Computed values

formula  symmetry  system  method  remark  result
triclinic SnGe2C3Si2  No. 1  +2.4% biaxial strain in the (001) plane, other dimensions held  N12  -  strain-induced change in total energy 15.51 meV/atom; mean biaxial stress (tension positive) 7.250 GPa
orthorhombic NaTaF3  No. 74  -  N12  doubtful: the cells may be in different spin or electronic states, so their differences needn't come from the stated change  average volume per atom 12.1 Å^3/atom